Calculated properties

According to harmonic transition-state theory on RPBE//rev-vdW-DF2, the reaction SiFI2* → SiI2* + F* on Co/Si-terminated CoSi2(110) (remark: an adsorbate has partly split) has a log10 of the backward rate constant in s⁻¹ (300 °C, per site at unit coverages) of 8.2.